Computed values

Q: What does DFT-r2SCAN give for CaNiAl3O7 [No. 67]?
A: The highest spin magnetic moment among all atomic sites is 0.990 μ_B.

Q: What does DFT-r2SCAN give for SrCu2BiF8 [No. 2]?
A: The highest spin magnetic moment among all atomic sites is 0.432 μ_B.

Task: estimate the mTASK result for GdLuO3 [No. 194] (lattice fixed to that of GdScO3).
Answer: highest spin magnetic moment among all atomic sites 6.756 μ_B

Q: What does DFT-HSE06 give for Na2AlNiO4 [No. 10] (remark: not the ground state)?
A: The highest spin magnetic moment among all atomic sites is 0.896 μ_B.

Task: estimate the WC result for K2MnGeF6 [No. 148] (+2% biaxial strain parallel to (0001)).
Answer: highest spin magnetic moment among all atomic sites 4.568 μ_B

Task: estimate the CAM-B3LYP result for MgNiO2 [No. 47].
Answer: highest spin magnetic moment among all atomic sites 1.649 μ_B

Q: What does DFT-HSE06 give for RbCo3O6 [No. 12] (-1% biaxial strain parallel to (010)) (remark: doubtful: the run may have ended in a false, metastable or unconverged electronic or spin state)?
A: The highest spin magnetic moment among all atomic sites is 1.025 μ_B.

Task: estimate the DFT-HSE06 result for La3NdTe4Cl4 [Fmm2].
Answer: highest spin magnetic moment among all atomic sites 2.879 μ_B

Q: What does DFT-r2SCAN give for FeIr2 [No. 12] (++− spin pattern)?
A: The highest spin magnetic moment among all atomic sites is 3.139 μ_B.

Q: What does r2SCAN+rVV10 give for Ca2MnI6 [P-31m] (at 2 GPa)?
A: The highest spin magnetic moment among all atomic sites is 4.465 μ_B.

Task: estimate the LDA+U result for V2AgO6 [No. 2].
Answer: highest spin magnetic moment among all atomic sites 0.185 μ_B

Q: What does DFT-r2SCAN give for NaMn3O6 [No. 12]?
A: The highest spin magnetic moment among all atomic sites is 2.559 μ_B.

Task: estimate the HSE03 result for PbCuPt2O6 [No. 65].
Answer: highest spin magnetic moment among all atomic sites 0.654 μ_B

Q: What does DFT-HSE06 give for Sr2MnF6 [Cmce] (on the lattice of Sr2CuF6)?
A: The highest spin magnetic moment among all atomic sites is 4.640 μ_B.

Q: What does DFT-HSE06 give for Cr2GeN [No. 194]?
A: The highest spin magnetic moment among all atomic sites is 2.982 μ_B.

Q: What does HISS give for Mn2MoN [No. 160]?
A: The highest spin magnetic moment among all atomic sites is 3.088 μ_B.

Q: What does DFT-HSE06 give for CuCrCl3Br [No. 1] (remark: not the ground state)?
A: The highest spin magnetic moment among all atomic sites is 2.801 μ_B.

Q: What does TM give for ErPtO2 [No. 166] (lattice fixed to that of ErNiO2)?
A: The highest spin magnetic moment among all atomic sites is 2.866 μ_B.

Q: What does PBEsol+SOC give for β-O?
A: The highest spin magnetic moment among all atomic sites is 0.805 μ_B and the largest magnitude of the atomic orbital moment μ_L is 0.000 μ_B.

Q: What does DFT-PBEsol give for CrAs2 [Pnnm] (spins parallel)?
A: The highest spin magnetic moment among all atomic sites is 1.937 μ_B.

Task: estimate the DFT-PBEsol result for LiFeHfZrO6 [R3].
Answer: highest spin magnetic moment among all atomic sites 3.980 μ_B

Task: estimate the DFT-HSE06 result for La2FeRhO6 [No. 148].
Answer: highest spin magnetic moment among all atomic sites 4.152 μ_B and median photon energy hν for optical transitions 7.276 eV

Q: What does r2SCAN0 give for C12H36Cl12O6S6Tc3 [No. 2] (at a pressure of 3 GPa)?
A: The highest spin magnetic moment among all atomic sites is 2.551 μ_B.

Q: What does BLYP give for CaNiPt3S5O3 [No. 8] (remark: not the ground state)?
A: The highest spin magnetic moment among all atomic sites is 1.251 μ_B.